| crystal | symmetry | system | theory | remark | result |
|---|---|---|---|---|---|
| bare monoclinic HfO$_2$(-111) substrate | - | ordered monolayer of the thiol C11H24S (R-SH → RS* + H*, R = undecyl, H* on a surface anion) | r²SCAN+rVV10 on rev-vdW-DF2 geometries | not checked against measurements; a small difference, which magnifies errors; at one density or more, protons moved, so the layer isn't quite the equation's product | reaction energy per additional molecule as coverage goes from 2.29 to 4.58 nm⁻² (negative if favourable) -1.7 eV |
| (101) facet of anatase TiO$_2$, fluorinated with 10.3 F per nm² | - | reaction Ti* + 4 F* + 4 CH4(g) → Ti vacancy + Ti(CH3)4(g) + 4 HF(g) at a top Ti atom (originally bonded to 4 O and 2 F), surface unit cell of 1.16 nm² | ωB97M-V//r²SCAN+rVV10 | r2SCAN+rVV10 missed its lab check on which materials etch | overall reaction energy per removed atom 12.55 eV |
| V_O defect in the vicinity of the polar-face 4H-SiC/nitrided SiO$_2$ interface | - | SiO$_2$/C-face 4H-SiC(000-1) after nitridation, within the amorphous SiO$_2$ layer 1.5 Å from interface 2, bonded neighbors of the site: 2 Si | DFT-HSE06 | one site in one model; a metastable level; this method missed its lab check; includes rebonding | vertical transition level for charge +1 to 0 above the VBM of 4H-SiC 2.82 eV; E(q = 0, geometry of q = +1) − E(q = 0, relaxed geometry) 2.35 eV; total mass-weighted displacement, +1/0 10.4 amu^½ Å |
| β-Si$_3$N$_4$(10-10) surface with 4.5 NH$_2$/nm² and 4.5 NH/nm² | - | reaction NH2* + HCOOH → O2CH* + NH3 (surface group's replacement), surface cell area 1.32 nm² | HSE06-D3(BJ)//r²SCAN+rVV10 | not checked against measurements | adsorption energy before reaction, E(adsorbed) − E(separated) -0.93 eV; ΔE$_{rxn}$ from the separated reactants to the separated products -0.48 eV; ΔE$_{rxn}$ from the separated reactants to the adsorbed products, prior to desorption -0.90 eV; E$_{des}$ of the gaseous product 0.42 eV |
| trigonal NV$_2$ | P-31m, trigonal | vacancy-mediated Ru diffusion, substituting for V, as a complex with a vacant V site | optB86b-vdW on r²SCAN geometries | the same calculation in r2SCAN missed its lab check; a lower path may be missing | Q at fixed vacancy concentration 2.24 eV |
| wurtzite AlN with Ca on 16.7% of the cation sites and Zr on 16.7% of the cation sites | - | stress-free, one quasi-random Al32Ca8Zr8N48 cell, single domain | DFT (LDA) | not checked against measurements | elastic stiffness constant C$_{11}$ 265 GPa; elastic stiffness constant C$_{12}$ 138 GPa; elastic stiffness constant C$_{13}$ 123 GPa; elastic stiffness constant C$_{33}$ 207 GPa; elastic stiffness constant C$_{44}$ 78 GPa |
| monoclinic GaInO$_4$Zn | P2/m, monoclinic | Re substitutional on Ga ($\mathrm{Re_{Ga}}$), Ga and Zn ordered in rows, charge +3, spin 1/2, about Cs symmetry, nucleus: Ga with 4 O at 1.84 to 1.93 Å, 3.29 Å from the atom with the most spin | PBEsol on HSE06 geometries | the isotropic part lacks core polarization | isotropic hf interaction constant a of ⁶⁹Ga 145 MHz; axial hyperfine coupling constant b of ⁶⁹Ga (with A∥ = a + 2b) 3.95 MHz |
| diamond cubic Si | Fd-3m | interstitial Fe next to interstitial H, charge +1, spin 1, about Cs symmetry, nucleus: Si with 1 H at 1.72 Å, 1 Fe at 2.30 Å and 4 Si at 2.35 to 2.55 Å, 2.3 Å from the atom with the most spin | DD-PBE0 on HSE06 geometries | the isotropic part lacks core polarization | ²⁹Si isotropic hf coupling (A$_{xx}$ + A$_{yy}$ + A$_{zz}$)/3 20.7 MHz; anisotropic HF interaction constant b for ²⁹Si (defined by A∥ = a + 2b) -2.42 MHz |
| oxidation of the Si–H bond in the silicon cluster model Si(SiH$_3$)$_2$F–H by HO$_2$⁻ in aqueous solution | - | 1 M etchant, +3 explicit H2O, multi-step oxidation | B3LYP-D4/C-PCM | this method missed its lab check | rise in G at 25 °C evaluated between the same two points as the ωB97M-V barrier 46.3 kJ/mol |
| gas-phase reaction SiCl3(CH2CH2CH3) + Si(OCH3)(OSiH3)3 → Si(OSiH3)3(OSiCl2(CH2CH2CH3)) + CH3Cl | - | second reactant: a molecular model of a methoxy group; surface modeled: silica | ωB97M-V//ωB97X-D3(BJ) | - | Eckart transmission coefficient for the highest-energy transition state at 100 °C 1.2; Eckart transmission coefficient for the highest-energy transition state at 200 °C 1.1; Eckart transmission coefficient for the highest-energy transition state at 300 °C 1.1; Eckart transmission coefficient for the highest-energy transition state at 400 °C 1.1 |
| clean (10-10)-oriented AlN surface | - | C atom (bonded to 2 C and O) of intact adsorbed acetylacetone (enol), adsorbed at an areal density of 1.08/nm² | HSE06 ΔSCF on r²SCAN+rVV10 geometries | its lab check passed, but had no case like this; at best metastable, as a reacted form is lower | C 1s binding energy (referenced to the vacuum level of the adsorbate-free surface, calibrated to one measured line) 291.07 eV |
| vacant O site near the boundary between non-crystalline SiO$_2$ and non-crystalline InGaZnO$_4$ (model 2) | - | 0.5 Å into the amorphous InGaZnO4 from interface 2, total charge +2, reaction: H in the O vacancy + H on a nearby anion → the vacancy + H2 | HISS | one path at one site in one model; an end point may not be fully relaxed; more than one step, with one saddle converged; the path dips below its end; not checked against measurements | reverse barrier 2.52 eV |
| N + Cr system (two neutral atoms in free space) | - | lowest-energy electronic state found | scalar-relativistic r²SCAN | - | highest occupied orbital eigenvalue ε$_H$ at 1.4 Å -4.88 eV |
| second transition state in the aqueous cleavage of the Si-Si bond of Si(SiH3)(PH2)(OH)-SiH3 (a cluster model of silicon with phosphorus) by HF2⁻ | - | 3 further explicit waters, etchant at 1 mol/L, associative path; at this point: Si-Si breaks and 3 H transfers | ωB97M-V/SMD//B3LYP-D4 | - | Wiberg bond index (WBI) for the Si-Si bond to the departing group 0.10; IAO partial charge of the central Si 1.21 e; IAO charge on the leaving Si -0.28 e |
| amorphous SiO$_2$ with 4.1 OH per 100 Å² of surface | - | bis(cyclopentadienyl)dihydridomolybdenum adsorbed on a full inhibitor layer of bis(dimethylamino)dimethylsilane (bound by SiMe2(NMe2)2 + H* → SiC4H12N* + C2H7N; 2.1 per nm²), 1.45 nm² surface unit cell | transition-state theory on r²SCAN+rVV10 | not checked against measurements; one patch of a glass that a learned potential made; the slab has a lower form; with estimated vibrations | E$_a$(molecular desorption, 250 °C) in the Arrhenius rate law 0.68 eV; log10 of the prefactor of molecular desorption in s⁻¹ at 250 °C 17.0; decadic logarithm of the molecular desorption rate constant in s⁻¹ at 150 °C 8.9; decadic logarithm of the molecular desorption rate constant in s⁻¹ at 250 °C 10.5; decadic logarithm of the molecular desorption rate constant in s⁻¹ at 350 °C 11.5 |
| the reaction 2 MoOCl4(g) + 14/3 SiH3Cl(g) → MoSi2(s) + MoO2Cl2(g) + 8/3 SiCl4(g) + 7 H2(g) | - | - | optB88-vdW//rev-vdW-DF2 | this method missed its lab check, putting depositions too far uphill | electronic energy of reaction -4.93 eV; free energy change of the reaction at 200 °C, 1 bar of each gas -6.75 eV; free energy change of the reaction at 300 °C, 1 bar of each gas -7.08 eV; free energy change of the reaction at 400 °C, 1 bar of each gas -7.41 eV |
| IrCl3–purge–Si2Cl6–purge–H2–purge sequence for thermal ALD of IrSi on the Si-terminated IrSi(011) substrate (lattice constants b < a < c) | - | doses: 10 Pa for 2 s then 100 Pa for 10 s then 100 Pa for 10 s, with 5 s purges | a mean-field microkinetic model on r²SCAN+rVV10//rev-vdW-DF2 (worse than guessing on published processes) | this model missed its lab check; growth from the precursor alone may be false; some by-products' volatility is assumed; saturation is unsure, as dense layers rebuild the surface; unlimited, CVD-like growth from an endless supply of gas, off the film's composition | net growth per cycle (GPC) of Ir at 300 °C 37 atoms/nm²; net growth per cycle (GPC) of Si at 300 °C 0.91 atoms/nm²; net growth per cycle (GPC) of Ir at 400 °C 1300 atoms/nm²; net growth per cycle (GPC) of Si at 400 °C 1.5 atoms/nm² |
| porous low-k organosilicate glass (SiCOH) with two methyl groups per three Si atoms (simulated as Si$_{27}$C$_{18}$O$_{45}$H$_{54}$) | - | reaction Si-O + H2O → Si-OH + H-O of one molecule with one Si-O bond, one bond chosen as representative, 1.62 Å long, coordination 3 O + 1 C at the attacked Si and 2 Si at the leaving O, angle at that O 141° | transition-state theory on r²SCAN+rVV10 | not checked against measurements; the glass is a bond-switching model; no tunnelling or back reaction | decadic logarithm of the kinetic prefactor in s⁻¹ with the zero-point vibrational term at 25 °C 13.2; log10 of the rate constant in s⁻¹ from the pre-reaction complex at 400 °C -0.5; log₁₀ k$_{eff}$ (effective rate per bond in s⁻¹, equilibrium with 1 bar gas, 400 °C) -4.9; decadic logarithm of the kinetic prefactor in s⁻¹ with the zero-point vibrational term at 400 °C 12.2; log10 of the rate constant in s⁻¹ from the pre-reaction complex at 900 °C 4.6; log₁₀ k$_{eff}$ (effective rate per bond in s⁻¹, equilibrium with 1 bar gas, 900 °C) -0.6 |
| thermal ALD of Ru on Ru(10-15) from Ru(acac)2(CO)2, then O3, then H2 | - | doses: 10 Pa for 2 s then 100 Pa for 10 s then 100 Pa for 10 s, with 5 s purges, acac: acetylacetonate | a mean-field microkinetic model on r²SCAN+rVV10//rev-vdW-DF2 (worse than guessing on published processes) | this model missed its lab check; every site acts as a step edge in the model; the precursor already loosens a ligand as it lands; the model has no sink for the precursor's carbon, so any that stays limits growth; self-limited growth | net growth per cycle (GPC) of Ru at 200 °C 1.2 atoms/nm²; net growth per cycle (GPC) of Ru at 300 °C 2.7 atoms/nm²; net growth per cycle (GPC) of Ru at 400 °C 2.7 atoms/nm² |
| gas-phase reaction GeH2Et2 → GeH2Et + Et | - | - | a collision-limit estimate on ωB97M(2)//PBE0-D3(BJ) | not checked against measurements | log10 of an upper bound on the high-pressure rate constant in s⁻¹ at 200 °C -15.1; log10 of an upper bound on the high-pressure rate constant in s⁻¹ at 300 °C -8.9; log10 of an upper bound on the high-pressure rate constant in s⁻¹ at 400 °C -4.6 |
| a-InGaO (In:Ga = 1:1) | - | O atom (bonded to 1 In and 2 Ga at 1.87 to 2.10 Å), pristine, quenched model 4 | r²SCAN with semicore states | such values missed their lab check; a learned potential made the glass | ¹⁷O QCC (C_Q) 6.40 MHz |
| initially unpassivated iridium (111) surface with fluorine adsorbed to an areal density of 15.7 atoms/nm² | - | surface unit cell of 0.76 nm² | r²SCAN+rVV10 | this method missed its lab check on level shifts | Φ 8.90 eV; Δφ vs. the unmodified surface 3.25 eV |
| gas-phase reaction PhMe → cyclo[CCHCHCHCHCH] + CH3 | - | - | r²SCAN-D4//PBE0-D3(BJ) | not checked against measurements | ΔH$_{rxn}$ at 298 K 396.4 kJ/mol |
| orthorhombic AsGeSe | Pnna, orthorhombic | F substitutional on Se ($\mathrm{F_{Se}}$) | r²SCAN+rVV10 with HSE06 band edges | a charge may not be stable; this method missed its lab check on levels | zero-phonon line for hole capture in charge state 0 1.17 eV; Franck–Condon relaxation energy on hole trapping by the 0 charge state 0.62 eV; average phonon energy ⟨ħω⟩ for hole trapping at a defect of charge 0 13 meV; Huang–Rhys factor (lower bound) for hole capture in the 0 charge state 49.6; ΔE$_b$ (classical, nonradiative hole capture, q = 0) 0.12 eV; FWHM at 300 K of the luminescence from hole capture by a centre of charge 0 0.43 eV |